Simulation summary

Crystal	System	Functional	Remark	Transition-state energy referenced to the reactants at infinite separation [eV]	E$_{TS}$ − E$_{IS}$, with the adsorbed state as initial state (IS) [eV]	Reaction energy to the adsorbed products, relative to the separated reactants [eV]	ΔE, separated reactants → separated products [eV]
amorphous SiO$_2$ with 4.1×10¹⁴ OH/cm²	reaction O-[C3H9Si]* + HfCp(NMe2)3 → O-Hf(C5H5)(NMe2)2* + [C3H9Si]NMe2 (HfCp(NMe2)3 = (cyclopentadienyl)tris(dimethylamido)hafnium) at a full inhibitor layer of (dimethylamino)trimethylsilane (bound by SiMe3(NMe2) + H* → SiC3H9* + C2H7N; 2.8 per nm²), less one molecule per cell,, cell footprint 1.45 nm²	HSE06-D3(BJ)//r2SCAN+rVV10	not checked against measurements; one patch of a glass that a learned potential made; the slab has a lower form	1.96	2.78	0.83	-0.25